Formula	Symmetry	Functional	net magnetization [μB/atom]
TlSr₂BiS₄	Cmmm, no. 65	r2SCAN+rVV10	0.00
Y₂PdIn	Fm3̄m, no. 225	DFT-PBEsol	0.00
BaTeS2	P-421m	DFT (r2SCAN)	0.00
FeNiBeSi2	P3m1	DFT (r2SCAN)	0.23
Sr2Mg3PdZn4	Pmm2	DFT-PBEsol	0.00
Ba₄GeNI	I4mm, no. 107	DFT (r2SCAN)	0.00
Rb₂V₃O₆F₅	Amm2, no. 38	DFT (r2SCAN)	0.00
BaZnSi₂O₆	C2/c, no. 15	DFT (r2SCAN)	0.00